Simulation summary

Compound	Case	Method	Remark	Migration barrier of the pair of substitutional S and a vacancy on Ir sites (along [-101]) [eV]	Migration barrier of the pair of substitutional S and a vacancy on Ir sites (along [1-21]) [eV]	Migration barrier of the S interstitial or interstitialcy (along [-101]) [eV]	Migration barrier of the S interstitial or interstitialcy (along [1-21]) [eV]
interfacial diffusion of S at the Ir(111)/α-quartz SiO2(0001) coincidence interface with O termination	matched at 13:4 surface cells, rotated by 13.9°, SiO2 strained by -0.4% and -0.4%	DFT-PBEsol	the same calculation in r2SCAN missed its lab check; an idealized interface	2.75	2.75	1.35	1.35